Task: estimate the r²SCAN result for tetragonal LuRhIn5 (space group No. 123).
Answer: heat of formation -0.47 eV atom⁻¹

Task: estimate the HSE result for rhombohedral Ce5Sm2O13 (space group No. 160) (remark: 4f levels left out).
Answer: computed E_gap 2.77 eV